Computed values

According to HSE06@PBE, a sheet of MoSe2 (+2.4% uniaxial strain in its plane, at right angles to a shortest lattice vector) has an ionization potential of 5.45 eV.

At the GW (G₀W₀@PBE) level, HZO (space group P-4m2) shows a computed E_g^dir of 5.942 eV.

According to PBE+D3, Ga3AsSb2 (space group P3m1) (+1% biaxial strain in the (0001) plane) (remark: doubtful) has a DOS near E_F (about ±0.2 eV) of 0.047 states/eV per atom.

According to GGA-PBE, RuNbC2 (space group P-6m2) (at 6 GPa) has an average volume per atom of 12.0 Å^3/atom.

At the GGA-PBE level, CuHg3 (space group Fm-3m) shows a DOS near E_F (about ±0.2 eV) of 0.339 states/eV per atom and an avg. Fermi velocity v_F of 10.36 10⁵ m/s.

At the DFT-LDA level, TiTaC2 (space group Pmmn) (+2.4% uniaxial strain along [100]) shows a DOS near E_F (about ±0.2 eV) of 0.307 states/eV per atom.

At the PET-OMat-S (machine-learned potential) level, VW4Ge3Si7 (space group Cm) shows a heat of formation of -0.22 eV/atom.

At the r²SCAN level, Sr2MnFeO6 (space group P4/mmm) shows a magnetic moment per atom of 0.70 μ_B/atom.

At the GGA-PBE level, Sr3Ta2SnO9 (space group P4/mmm) shows a DOS near E_F (about ±0.4 eV) of 0.200 states/eV per atom.

According to PBE+D3(BJ), w-boron nitride (space group P63mc) (+1% biaxial strain in the (0001) plane) has a strain energy of 3.830 meV per atom and a mean in-plane normal stress in the tension-positive convention of 10.19 GPa.

According to GW (G₀W₀@PBE), Si3CO8 (space group C2) has a computed E_g^dir of 8.926 eV.

According to r²SCAN, Hf2CSi (space group Pmc21) has a DOS near E_F (about ±0.2 eV) of 0.200 states/eV per atom.

According to DFT-LDA, hafnium mononitride (space group P63/mmc) (remark: doubtful: it includes the strain energy of another functional's geometry) has a heat of formation of -2.22 eV/atom. Measurements on HfN (Fm-3m) find a formation enthalpy of -371 kJ/mol.

At the r²SCAN level, Ta3NbRu4 (space group Pmmm) (at 1.5 GPa) shows a first-shell Nb bond distance (max.) of 3.396 Å and a volumetric change of -0.575 %.

According to r²SCAN, ScAlO3 (space group R3c) (+2% uniaxial strain along [1-100]) has an avg. transverse strain ε_T of -0.616 %.

At the r²SCAN level, a sheet of PbI2 shows an average two-dimensional elastic modulus E_2D of 14.63 N/m.